Simulation summary

formula; case; theory; remark; log10(k_d/s⁻¹) for desorption at 200 °C; log10(k_d/s⁻¹) for desorption at 300 °C; log10(k_d/s⁻¹) for desorption at 400 °C
CHCCHCCF2 adsorbed on Al/Cu-terminated θ-CuAl2(101); -; detailed balance with unit sticking on optB88-vdW//rev-vdW-DF2; the same calculation in rev-vdW-DF2 missed its lab check on binding energies; -13.4; -7.5; -3.5
adsorbed AlH(CH3)2 on Al-terminated Ni2Al3(10-11); -; detailed balance with unit sticking on optB88-vdW//rev-vdW-DF2; the same calculation in rev-vdW-DF2 missed its lab check on binding energies; -2.4; 1.0; 3.3
MeCpH(ads) on Ir(100); MeCpH: 1-methylcyclopentadiene; detailed balance with unit sticking on rev-vdW-DF2; this method missed its lab check on binding energies; -13.3; -7.6; -3.7
AlF2I on aluminum-terminated D0₂₃-structured ZrAl3(110); -; detailed balance with unit sticking on r2SCAN+rVV10//rev-vdW-DF2; the same calculation in rev-vdW-DF2 missed its lab check on binding energies; -9.9; -5.1; -1.8
HF on η2-CuAl(001) with mixed Al/Cu termination (cell axes ordered b < c < a); -; detailed balance with unit sticking on rev-vdW-DF2; this method missed its lab check on binding energies; 10.6; 11.3; 11.8
Al(Me-amd)(N(CH3)2)2 on the mixed Al/Ru termination of RuAl(110); Me-amd: N,N'-dimethylacetamidinate; detailed balance with unit sticking on optB88-vdW//rev-vdW-DF2; the same calculation in rev-vdW-DF2 missed its lab check on binding energies; -4.9; 0.0; 3.4